Task: estimate the harmonic transition-state theory on optB88-vdW//rev-vdW-DF2 result for CH3Cl* → CH3* + Cl* on Ru(0001) (remark: the same calculation in rev-vdW-DF2 missed its lab check on barriers).
Answer: log10 of the forward rate constant in s⁻¹ (200 °C) 6.3, log10 of the forward rate constant in s⁻¹ (300 °C) 7.4, log10 of the forward rate constant in s⁻¹ (400 °C) 8.2, log10 of the backward rate constant in s⁻¹ (300 °C, per site at unit coverages) -7.9 and log10 of the reaction probability per collision from the gas (300 °C) -2.2